Q: What does ωB97M-V//ωB97X-D3(BJ) give for gaseous HfCpCl (name: chloro(cyclopentadienyl)hafnium) (remark: not checked against measurements; a ground state's spin is unsure; spin-contaminated)?
A: The vertical ionization energy is 6.79 eV, the IE_ad is 6.56 eV, the vertical electron affinity EA_v is 0.58 eV and the AEA is 0.61 eV.

Task: estimate the r2SCAN+rVV10 result for a free-standing (101) slab of tetragonal (P42/nmc) ZrO2 with 2 cation layers (Miller indices based on a 3.6 × 3.6 × 5.2 Å unit cell, relaxed in-plane lattice constants, areas taken before relaxation, unpassivated) (remark: not checked against measurements; the film left that phase as it relaxed, and what it became depends on the search).
Answer: lower principal in-plane strain from the bulk's lattice (positive if tensile) -6.55 %, higher principal in-plane strain from the bulk's lattice (positive if tensile) -5.12 % and energy gained by relaxing the in-plane lattice 245.4 meV per cation

Task: estimate the r2SCAN+rVV10 result for the band of the antisymmetric Hf-N stretch of N bonded to two C and Hf (mixed with the rock of CH3 bonded to N; 2 modes per cell) at the reacting site after the step Si-H* + Hf(NMe2)4 → Si-Hf(NMe2)3* + HNMe2 on H-passivated Si0.5Ge0.5(100)-2×1 surface with one H atom per dimer atom (A_cell = 1.2 nm²) (remark: one random arrangement of the alloy; the product may have lower forms).
Answer: average length of the stretching bonds 2.006 Å, Cartesian force constant of the bonded pair projected onto the bond axis 20.2 eV/Å² and contrib. of named motion to band 48 %

Task: estimate the optB88-vdW//rev-vdW-DF2 result for the elementary step ZnCl2* + * → ZnCl* + Cl* on W(110) (remark: the same calculation in rev-vdW-DF2 missed its lab check; no saddle was found on the path; a reactant or product has no intact minimum).
Answer: peak energy of the proposed reaction pathway with respect to the gaseous reactant -2.23 eV

Q: What does r2SCAN+rVV10 give for an antiparallel bilayer of SnSe2 with its upper layer shifted 5/12 of the cell's long diagonal from AbC CbA stacking (at -4% biaxial strain, sites lettered from the bottom, anions in capitals, AbC AcB is at 1/3) (remark: not checked against measurements)?
A: The ΔE vs. AbC AcB stacking is 8.36 meV per unit cell, the van der Waals gap (distance between facing atomic planes) is 3.259 Å and the potential step ΔV (upper minus lower vacuum) is 6.0 mV.

Q: What does ωB97M-V//ωB97X-D3(BJ) give for the dissociation of TeO2Br⁻ into TeO2 and Br⁻ in the gas phase (remark: not checked against measurements)?
A: The dissociation energy at 0 K is 1.90 eV.

Task: estimate the r2SCAN on HSE06 geometries result for the O(i)-In(Si) associate in silicon (Si) (charge 0, spin 1/2, about Cs symmetry, nucleus: Si with 4 Si at 2.35 to 2.37 Å, 3.73 Å from the atom with the most spin, mean of 2 alike) (remark: the isotropic part lacks core polarization).
Answer: isotropic hyperfine constant a(²⁹Si) -21.4 MHz and anisotropic part b of the silicon-29 hyperfine interaction (where A∥ = a + 2b) -4.52 MHz

Task: estimate the r2SCAN ΔSCF on r2SCAN+rVV10 geometries result for an O atom (in C2H3O2; bonded to C, and to Y of the surface) of reacted acetic acid (split into C2H3O2 (on Y) and H (on O)) on uncovered (111) face of Y2O3 in its bixbyite form (surface concentration Γ = 0.52 nm⁻²) (remark: its lab check passed, but had no case like this; other products may be lower).
Answer: O 1s core-level binding energy (CLBE, from the surface's pre-adsorption vacuum level, aligned to one measured peak) 536.85 eV, O 1s binding energy shift relative to the substrate peak 3.04 eV, initial-state term of ΔEB(O 1s) relative to the substrate line 1.68 eV and final-state component of the O 1s CLS (referenced to the substrate line) 1.36 eV